With HLE17, we obtain for VFeF6 in Fm-3m (remark: not the ground state; doubtful: the cells may be in different spin or electronic states, so their differences needn't come from the stated change) a N(E) within ~0.2 eV of E_F of 1.609 states/eV per atom and a spin polarisation in the vicinity of the Fermi level of 26.54 %. Calculations on Nb2CSb MAX phase with HSE06 hybrid DFT yield a N(E) within ~0.2 eV of E_F of 0.406 states/eV per atom, a G_H of 94.05 GPa, a modulus of elasticity (Hill average) of 242.3 GPa, an elastic stiffness constant C11 of 284.0 GPa, an elastic stiffness constant C12 of 121.9 GPa and an elastic stiffness constant C13 of 151.4 GPa. Calculations on Pt2ZnCu5 in I4/mmm with HSE12 yield a N(E) within ~0.2 eV of E_F of 0.145 states/eV per atom. With DFT-LDA, we obtain for RuPd2NiGe2 in P-4m2 (+1.5% uniaxial strain along [001], other dimensions held) a N(E) within ~0.2 eV of E_F of 0.791 states/eV per atom. Calculations on TaZrC2 in R-3m with HSE06 hybrid DFT yield a N(E) within ~0.2 eV of E_F of 0.233 states/eV per atom and an average electron speed at the Fermi level of 8.815 10⁵ m/s. With HSE06 hybrid DFT, we obtain for Ag5W in R32 a N(E) within ~0.2 eV of E_F of 0.679 states/eV per atom, a G_H of 34.93 GPa, a modulus of elasticity (Hill average) of 95.93 GPa, an elastic stiffness constant C11 of 215.1 GPa, an elastic stiffness constant C12 of 112.2 GPa and an elastic stiffness constant C13 of 75.55 GPa. With HSE06 hybrid DFT, we obtain for GaCu2Mg in P4/mmm (shear strain of +2.4% between the [100] and [001] directions) a N(E) within ~0.2 eV of E_F of 0.233 states/eV per atom, an average electron speed at the Fermi level of 11.79 10⁵ m/s, a strain-induced change in total energy of 1.452 meV per atom and a shear stress of 1.470 GPa. With HSE06 hybrid DFT, we obtain for PdPt4La in P-6m2 a N(E) within ~0.2 eV of E_F of 0.529 states/eV per atom. Calculations on Pd2Si in P4/nmm with DFT (PBEsol) yield a N(E) within ~0.2 eV of E_F of 0.136 states/eV per atom, a G_H of 59.56 GPa, a modulus of elasticity (Hill average) of 161.8 GPa, an elastic stiffness constant C11 of 229.5 GPa, an elastic stiffness constant C12 of 173.8 GPa and an elastic stiffness constant C13 of 140.3 GPa. Calculations on CuSrBa in I4mm with r2SCAN meta-GGA yield a N(E) within ~0.2 eV of E_F of 0.992 states/eV per atom, an average electron speed at the Fermi level of 3.616 10⁵ m/s, an isotropically averaged Drude plasma energy of 3.427 eV, a basal-plane Drude plasma energy ħω_p of 3.451 eV, a c-axis Drude plasma frequency of 3.378 eV and a bulk resistivity × MFP, directional mean of 17.96 10⁻¹⁶ Ω m². With SCAN, we obtain for CdCaGe in P4/nmm a N(E) within ~0.2 eV of E_F of 0.185 states/eV per atom. Calculations on ZnAuZr2 in Pmmm with HSE06 hybrid DFT yield a N(E) within ~0.2 eV of E_F of 0.616 states/eV per atom, an average electron speed at the Fermi level of 5.840 10⁵ m/s, a G_H of 45.78 GPa, a modulus of elasticity (Hill average) of 121.8 GPa, a Poisson's ratio ν_H in the Hill approximation of 0.331 and a v_L (polycrystal) of 4.318 km/s. Calculations on molybdenum disilicide in Cmcm with DFT (PBEsol) yield a N(E) within ~0.2 eV of E_F of 0.388 states/eV per atom. With HISS, we obtain for AgRu4Nb3 in I4/mmm (using the Nb3Ru4Cu cell parameters) a N(E) within ~0.2 eV of E_F of 0.139 states/eV per atom. Calculations on YLa2Al in P4/mmm (using the MgLa2Y cell parameters) with DFT (PBEsol) yield a N(E) within ~0.2 eV of E_F of 1.506 states/eV per atom and an average electron speed at the Fermi level of 2.603 10⁵ m/s. With WC, we obtain for SnZnAu2S3Te in Cm a N(E) within ~0.2 eV of E_F of 0.204 states/eV per atom. Calculations on ScAuAg in I4mm with HSE06 hybrid DFT yield a N(E) within ~0.2 eV of E_F of 0.281 states/eV per atom, an average electron speed at the Fermi level of 6.790 10⁵ m/s, a G_H of 49.61 GPa, a modulus of elasticity (Hill average) of 129.2 GPa, an elastic stiffness constant C11 of 140.1 GPa and an elastic stiffness constant C12 of 102.5 GPa. With HISS, we obtain for NiAgScMg in F-43m a N(E) within ~0.2 eV of E_F of 0.514 states/eV per atom, an average electron speed at the Fermi level of 6.958 10⁵ m/s, a G_H of 31.02 GPa, a modulus of elasticity (Hill average) of 83.31 GPa, an elastic stiffness constant C11 of 121.7 GPa and an elastic stiffness constant C12 of 71.70 GPa. With HSEsol, we obtain for Zr2CoGe in P21/m a N(E) within ~0.2 eV of E_F of 0.748 states/eV per atom. With DFT (PBEsol), we obtain for ordered Si0.5Ge0.5 in P6_3/mmc a N(E) within ~0.2 eV of E_F of 0.341 states/eV per atom, an average electron speed at the Fermi level of 11.73 10⁵ m/s and a total energy per atom referenced to the zinc-blende (B3) structure of 260.1 meV per atom. Calculations on ordered HfSe1.5Te0.5 in P3m1 (uniaxial ε_[1-100] = -2.25%, ε_⊥ = 0) with rVV10 yield a N(E) within ~0.2 eV of E_F of 0.207 states/eV per atom, a strain-induced change in total energy of 4.211 meV per atom and an axial stress under uniaxial loading (tensile positive) of -2.130 GPa. Calculations on ordered Ta0.5Nb0.5W3 in P4/mmm with DFT (PBEsol) yield a N(E) within ~0.2 eV of E_F of 0.374 states/eV per atom, a G_H of 129.1 GPa, a modulus of elasticity (Hill average) of 337.6 GPa, an elastic stiffness constant C11 of 456.2 GPa, an elastic stiffness constant C12 of 222.4 GPa and an elastic stiffness constant C13 of 195.6 GPa. With PBEsol+SOC, we obtain for MnW3Ta2 in R-3m a N(E) within ~0.2 eV of E_F of 1.077 states/eV per atom, a largest local spin magnetic moment μ_spin of 0.983 μB and a largest absolute orbital contribution to an atom's magnetic moment of 0.081 μB. Calculations on ordered PtSi0.75Ge0.25 in Pm with r2SCAN+rVV10 yield a N(E) within ~0.2 eV of E_F of 0.218 states/eV per atom. With TM, we obtain for niobium monoxide in R-3m a N(E) within ~0.2 eV of E_F of 0.462 states/eV per atom and an average electron speed at the Fermi level of 7.288 10⁵ m/s. Calculations on RuYSi in P4/nmm (using the YFeSi cell parameters) with OFR2 yield a N(E) within ~0.2 eV of E_F of 0.733 states/eV per atom. With HSE06 hybrid DFT, we obtain for Ga3PtLa2 in Imm2 a N(E) within ~0.2 eV of E_F of 0.554 states/eV per atom. Calculations on VCr2 in Fd-3m (on the lattice of NbCr2) with r2SCAN meta-GGA yield a N(E) within ~0.2 eV of E_F of 1.210 states/eV per atom, a spin polarisation in the vicinity of the Fermi level of 32.00 % and a largest local spin magnetic moment μ_spin of 0.395 μB. Calculations on TaHf3O in Pm-3m (+1.5% uniaxial deformation along [110]) with DFT (PBEsol) yield a N(E) within ~0.2 eV of E_F of 0.539 states/eV per atom, a strain-induced change in total energy of 2.560 meV per atom and an axial stress under uniaxial loading (tensile positive) of 3.180 GPa. Calculations on ZrVSn in I4/mmm with HSE06 hybrid DFT yield a N(E) within ~0.2 eV of E_F of 0.438 states/eV per atom. With vdW-DF-C09, we obtain for TaSnTiSe6 in P3m1 (biaxial ε_∥ = +1%, (10-10) plane) a N(E) within ~0.2 eV of E_F of 0.338 states/eV per atom. With HSE06 hybrid DFT, we obtain for AlB2-type calcium disilicide a N(E) within ~0.2 eV of E_F of 0.443 states/eV per atom and an average electron speed at the Fermi level of 7.614 10⁵ m/s.